Computed values

1. free-standing ZrO2 slab (parent phase: monoclinic P21/c, orientation: (-111), cation layers: 5), added O coverage of 4 per 44 Å² on each face, bound as peroxide: r2SCAN+rVV10 (remark: not checked against measurements; the k-mesh can miss a band edge) ionisation energy (mean of both faces) 7.39 eV, electron affinity (mean of both faces) 4.61 eV, calculated band gap (counting any surface states) 2.79 eV